Q: What does r²SCAN give for VRh3 on diamond(110)?
A: The specific interface energy γi is 3.48 J/m².

Task: estimate the r²SCAN result for a NbIr/β-Ga2O3(010) stack.
Answer: specific interface energy γi 0.37 J/m²